Calculated properties

PtCaOF₂ in Ama2
functional: r²SCAN
density: 6.96 g/cm3
energy relative to competing phases: 310 meV atom⁻¹
atomization energy per atom: 4.91 eV per atom

V₂BaSb₂ in C2/m
functional: r²SCAN
magnetic moment: 0.00 Bohr magnetons per atom

WIr₂O₆ in P321
functional: B3LYP
average volume per atom: 11.0 Å^3/atom

NaMo3Se3 in P63/m, start: HSE06
functional: GW (G₀W₀@HSE06)
calculated energy band gap: 0.40 eV